DFT results

| compound | symmetry | case | experimental value | functional | remark | CBM depth below vacuum [eV] |
|---|---|---|---|---|---|---|
| hexagonal lithium chloride | P6<sub>3</sub>mc, no. 186 | (11-20) surface, 13.7 Å thick film | - | HSE06@PBE | - | 1.49 |
| wurtzite magnesium telluride | P6<sub>3</sub>mc, no. 186 | (10-10) surface, 4.0 Å thick film | - | WC | - | 2.98 |
| monoclinic titanium tin sulfide (Ti<sub>2</sub>Sn<sub>3</sub>S<sub>10</sub>) | C2/m, no. 12 | two-dimensional crystal, 2 ML | - | vdW-DF-cx | - | 5.69 |
| InGa2Sb3 | Imm2 | (100) surface, 8.8 Å film | - | PBE | - | 3.69 |
| trigonal Al1 As1 P1 Tl1 | P3m1, no. 156 | (11-20) surface, 6.2 Å thick film | - | optB86b-vdW | - | 4.86 |
| hexagonal ordered In<sub>0.5</sub>Ga<sub>0.5</sub>Se | P6<sub>3</sub>mc, no. 186 | two-dimensional crystal, 3 ML | - | HSE06@PBE | doubtful | 4.14 |
| stranskiite (CuZn<sub>2</sub>As<sub>2</sub>O<sub>8</sub>) | - | (001) surface, 12.6 Å thick film | - | PBEsol0 | - | 4.75 |
| ordered HfSnSe<sub>2.5</sub>S<sub>1.5</sub> | - | two-dimensional crystal | - | SCAN | - | 6.21 |
| rhombohedral antimony arsenide | R3m, no. 160 | (11-20) surface, 6.1 Å thick film | - | LDA | - | 4.50 |
| trigonal ordered AgGa<sub>0.5</sub>Al<sub>0.5</sub>O<sub>2</sub> | P-3m1, no. 164 | (11-20) surface, 7.4 Å thick film | - | PBE | - | 4.32 |
| SiSe2 | I-42d | (110) surface, 6.0 Å film | - | PBE+D3 | - | 4.16 |
| Zn2SeTe | P3m1 | (11-20) surface, 4.1 Å film | - | HSE06@PBE | - | 2.76 |
| rhombohedral potassium hexafluorobromate | R-3, no. 148 | (11-20) surface, 7.6 Å thick film | - | PBEsol | - | 4.73 |
| rhombohedral C1 Ge2 Si1 | R3m, no. 160 | (11-20) surface, 3.5 Å thick film | - | rSCAN | - | 4.25 |
| CuBiSCl2 | Cmcm | (100) surface, 8.0 Å film | - | PBEsol+D3 | - | 4.48 |
| galena (lead(II) sulfide) | - | (001) surface, 15.0 Å thick film | PbS (Fm-3m): electron affinity 4.6 eV (300 K) | PBE | - | 3.53 |
| Al2PAs | R3m | (11-20) surface, 7.9 Å film | - | HSEsol | - | 4.12 |
| aluminium chloride | - | two-dimensional crystal | - | LAK | - | 1.86 |
| InGaN2 | R3m | (11-20) surface, 10.2 Å film | - | r²SCAN | - | 4.61 |
| trigonal Ge3 Si2 Sn1 | P3m1, no. 156 | (11-20) surface, H-passivated thin film, t = 8.0 Å | - | r²SCAN | - | 3.25 |
| monoclinic antimony sulfide | C2/m, no. 12 | two-dimensional crystal, 1L nanosheet | - | PBE+D3(BJ) | - | 4.71 |
| hexagonal cesium cadmium bromide | - | (10-10) surface, 20.5 Å thick film | - | revPBE | - | 2.40 |
| orthorhombic ordered Hf<sub>0.5</sub>Ti<sub>0.5</sub>O<sub>2</sub> | Pmc2<sub>1</sub>, no. 26 | (110) surface, 3.6 Å thick film | - | PBE | - | 3.60 |
| tetragonal lead(II) oxide | P4/nmm, no. 129 | two-dimensional crystal, 1L nanosheet | - | rVV10 | - | 2.25 |